{"compound": "In3YSe4", "space_group": "R-3m, No. 166", "method": "r2SCAN+rVV10", "calculated min. direct gap [eV]": 0.85}
{"compound": "BiAuAg", "space_group": "F-43m, No. 216", "method": "r2SCAN", "ε2 at 0.5 eV excluding the intraband (Drude) term": 27, "ε2 at 0.75 eV excluding the intraband (Drude) term": 31, "ε2 at 1 eV excluding the intraband (Drude) term": 20, "ε2 at 1.25 eV excluding the intraband (Drude) term": 11, "ε2 at 1.5 eV excluding the intraband (Drude) term": 4.6, "ε2 at 2 eV excluding the intraband (Drude) term": 11}